1. SrRhCu3 (space group Cmcm): r²SCAN energy of formation -0.02 eV per atom
2. MnFeSi₂ (space group P4/mmm, No. 123): r²SCAN energy of formation -0.21 eV per atom
3. K₂GdP₂S₇ (space group C2, No. 5): r²SCAN+rVV10 energy of formation -1.19 eV per atom
4. SrTe2 (space group Pnma): r²SCAN+rVV10 energy of formation -1.33 eV per atom
5. Sr₃CoSb₂O₉ (space group C2/m, No. 12): r²SCAN+U energy of formation -2.38 eV per atom
6. NaAcBe₂H₈ (space group P3̄, No. 147): r²SCAN energy of formation -0.38 eV per atom
7. SrGaIrO5 (space group C2/c): r²SCAN energy of formation -1.85 eV per atom
8. K₂HI₂O₆Cl (space group Pca2₁, No. 29): r²SCAN energy of formation -1.01 eV per atom